First-principles data

HF$_{2}$⁻-mediated In–O bond scission in the In$_{2}$O$_{3}$ model cluster InF$_{2}$(H$_{2}$O)-OIn(OH)$_{2}$(H$_{2}$O) in water, microsolvated by 3 extra waters, 1 mol/L etchant, metal binds the entering ligand first by ωB97M-V/SMD//B3LYP-D4 (remark: this method missed its lab check; includes the metal's uptake of water; the metal may hold too few waters; forms with a further bridge, which can be much lower, were left out) => electronic energy of the third transition state relative to the separated reactants (2 H transfers) -128.1 kJ/mol
reaction of HF with SiF$_{3}$–OSiH$_{3}$ (model compound for SiO$_{2}$) that cleaves the Si–O linkage in aqueous solution, 1 additional explicit water molecule(s), etchant 1 mol/L, associative pathway by ωB97M-V/SMD//B3LYP-D4 (remark: this method missed its lab check; no saddle was found, so a constrained structure stands in for it) => electronic energy of the third transition state relative to the separated reactants (Si-O breaks) -3.2 kJ/mol
rupture of the Nb–N bond of NbO(OH)2-NHNbO(OH)2 (a molecular model of the oxidised surface of niobium nitride) by the HF2⁻ anion in water, 1 M etchant, 3 more waters treated explicitly, bond from the metal to the incoming group forms first by ωB97M-V/SMD//B3LYP-D4 (remark: this method missed its lab check; the vibrations don't confirm a saddle; includes the metal's uptake of water; the metal may hold too few waters; forms with a further bridge, which can be much lower, were left out) => electronic energy of the third transition state relative to the separated reactants (Nb-N breaks) -188.1 kJ/mol